PET-MAD-S 1.6 (machine-learned potential) run on rhombohedral perovskite KNbO₃, +4.5% axial strain in the [112̄0] direction finished: E(ε) − E(0) = 7.944 meV atom⁻¹, tension-positive uniaxial stress = 4.896 GPa
MACE-MPA-0+D3(BJ) (machine-learned potential) run on Bi2Se2IBr (space group Pm), +1.6% uniaxial strain along [001] finished: E(ε) − E(0) = 0.791 meV atom⁻¹, tension-positive uniaxial stress = 0.483 GPa
DFT (PBEsol) run on Ca₄SSe₃ (space group Cmmm), under biaxial strain of -3.6% in the (001) plane finished: E(ε) − E(0) = 24.04 meV atom⁻¹, average in-plane stress (σxx + σyy)/2 (tensile > 0) = -4.605 GPa
PET-OMat-S (machine-learned potential) run on AlInSb₂ (space group P3m1), under biaxial strain of -0.75% in the (0001) plane finished: E(ε) − E(0) = 1.087 meV atom⁻¹, average in-plane stress (σxx + σyy)/2 (tensile > 0) = -0.711 GPa
DFT (PBEsol) run on YScAlN3 (space group P3m1), +2.4% uniaxial strain along [1-100] finished: E(ε) − E(0) = 5.175 meV atom⁻¹, tension-positive uniaxial stress = 6.064 GPa
r2SCAN meta-GGA run on CaGeO₃ perovskite (space group Pnma), +0.5% axial strain in the [001] direction finished: E(ε) − E(0) = 0.219 meV atom⁻¹, tension-positive uniaxial stress = 1.373 GPa
MACE-MPA-0+D3(BJ) (machine-learned potential) run on In₂SSe (space group Cm), -1% axial strain in the [010] direction finished: E(ε) − E(0) = 0.448 meV atom⁻¹, tension-positive uniaxial stress = -0.576 GPa
MACE-MPA-0 (machine-learned potential) run on coloradoite (HgTe), -4.5% biaxial strain in (001), no Poisson relaxation finished: E(ε) − E(0) = 39.59 meV atom⁻¹, average in-plane stress (σxx + σyy)/2 (tensile > 0) = -4.141 GPa
mBEEF run on Cd₂HgMgS₄ (space group I4̄2m), under biaxial strain of +1% in the (001) plane finished: E(ε) − E(0) = 0.688 meV atom⁻¹, average in-plane stress (σxx + σyy)/2 (tensile > 0) = 0.525 GPa
vdW-DF3-opt1 run on MgHg2Zn3Te6 (space group P3m1), -2.4% uniaxial strain along [0001] finished: E(ε) − E(0) = 4.051 meV atom⁻¹, tension-positive uniaxial stress = -1.611 GPa
r2SCAN+D3(BJ)-ATM run on BaAu2O4 (space group I41/a), -1.2% uniaxial strain along [001] finished: E(ε) − E(0) = 1.141 meV atom⁻¹, tension-positive uniaxial stress = -1.974 GPa
PET-MAD-S 1.6+D3(BJ) (machine-learned potential) run on SnS2 (space group R-3m), -1.6% biaxial strain in the (0001) plane finished: E(ε) − E(0) = 6.280 meV atom⁻¹, average in-plane stress (σxx + σyy)/2 (tensile > 0) = -2.802 GPa
DFT-LDA run on alpha-PbO (space group P4/nmm), +1.5% uniaxial strain along [001] finished: E(ε) − E(0) = 0.241 meV atom⁻¹, tension-positive uniaxial stress = 0.267 GPa
SevenNet-0+D3(BJ) (machine-learned potential) run on Hf2GeS4Se2 (space group Cm), -1% uniaxial strain along [010] finished: E(ε) − E(0) = 0.640 meV atom⁻¹, tension-positive uniaxial stress = -0.954 GPa
PET-MAD-S 1.6 (machine-learned potential) run on Al₂Pd (space group Fm3̄m), under biaxial strain of +3.6% in the (001) plane finished: E(ε) − E(0) = 17.89 meV atom⁻¹, average in-plane stress (σxx + σyy)/2 (tensile > 0) = 4.836 GPa
BEEF-vdW run on Hg₃Te₅Zn₂ (space group I4̄m2), -1.2% axial strain in the [001] direction finished: E(ε) − E(0) = 0.380 meV atom⁻¹, tension-positive uniaxial stress = -0.283 GPa
PET-OMat-S (machine-learned potential) run on Lu3HfPd4 (space group Cm), +1.6% uniaxial strain along [001], other dimensions held finished: E(ε) − E(0) = 2.470 meV atom⁻¹, tension-positive uniaxial stress = 2.356 GPa
PET-OMat-S (machine-learned potential) run on Ga₂Li₂Se₃Te (space group C2), +2% biaxial strain in (010), no Poisson relaxation finished: E(ε) − E(0) = 4.704 meV atom⁻¹, average in-plane stress (σxx + σyy)/2 (tensile > 0) = 1.401 GPa
rev-vdW-DF2 run on KRhSe₂ (space group R3m), under biaxial strain of -1.5% in the (0001) plane finished: E(ε) − E(0) = 4.041 meV atom⁻¹, average in-plane stress (σxx + σyy)/2 (tensile > 0) = -1.888 GPa
DFT-LDA run on Cu₂S₄SnZn (space group I4̄2m), -1.5% axial strain in the [100] direction finished: E(ε) − E(0) = 0.752 meV atom⁻¹, tension-positive uniaxial stress = -0.827 GPa
MACE-MPA-0 (machine-learned potential) run on Be₂Cd₂S₃Se (space group R3m), -1.5% axial strain along [11̄00] at fixed cross-section finished: E(ε) − E(0) = 1.386 meV atom⁻¹, tension-positive uniaxial stress = -1.430 GPa
DFT-LDA run on BrClI₂Rb₂ (space group Cm), sheared by +1.12% between the [001] and [010] axes finished: E(ε) − E(0) = 0.229 meV atom⁻¹, shear stress component = 0.138 GPa
PET-OMAD-S+D3(BJ) (machine-learned potential) run on Au₂S₄SiZn (space group Pmn2₁), under biaxial strain of -2.4% in the (001) plane finished: E(ε) − E(0) = 7.152 meV atom⁻¹, average in-plane stress (σxx + σyy)/2 (tensile > 0) = -2.264 GPa
PET-MAD-S 1.6 (machine-learned potential) run on C11b PdTi₂, under biaxial strain of -0.75% in the (110) plane finished: E(ε) − E(0) = 1.235 meV atom⁻¹, average in-plane stress (σxx + σyy)/2 (tensile > 0) = -1.682 GPa
PET-OMat-S (machine-learned potential) run on β-MnNi, +1.6% axial strain in the [110] direction finished: E(ε) − E(0) = 1.265 meV atom⁻¹, tension-positive uniaxial stress = 2.202 GPa
DFT-LDA run on spinel S₂Ti, under biaxial strain of -2.25% in the (110) plane finished: E(ε) − E(0) = 7.549 meV atom⁻¹, average in-plane stress (σxx + σyy)/2 (tensile > 0) = -2.955 GPa
DFT (PBEsol) run on YVO4 (space group I41/amd), -3% biaxial strain in the (001) plane finished: E(ε) − E(0) = 20.30 meV atom⁻¹, average in-plane stress (σxx + σyy)/2 (tensile > 0) = -8.729 GPa
optB88-vdW run on In₃Pd₂ (space group P3̄m1), +2.4% axial strain along [0001] at fixed cross-section (remark: doubtful) finished: E(ε) − E(0) = 4.935 meV atom⁻¹
PBEsol+D3(BJ) run on CdMgS₄Zn₂ (space group P4̄2m), under biaxial strain of +1% in the (001) plane finished: E(ε) − E(0) = 0.757 meV atom⁻¹, average in-plane stress (σxx + σyy)/2 (tensile > 0) = 0.649 GPa
SCAN run on cubic KO₃Ta, sheared by +3.6% between the [001] and [110] axes finished: E(ε) − E(0) = 5.607 meV atom⁻¹, shear stress component = 3.938 GPa
PET-OMAD-S (machine-learned potential) run on HfPtS₈Sn₂ (space group C2/m), under biaxial strain of +1.5% in the (100) plane finished: E(ε) − E(0) = 1.902 meV atom⁻¹, average in-plane stress (σxx + σyy)/2 (tensile > 0) = 0.894 GPa
PET-OMat-S (machine-learned potential) run on Cu2B2S3Se (space group C2), +1% biaxial strain in the (001) plane finished: E(ε) − E(0) = 1.791 meV atom⁻¹, average in-plane stress (σxx + σyy)/2 (tensile > 0) = 1.871 GPa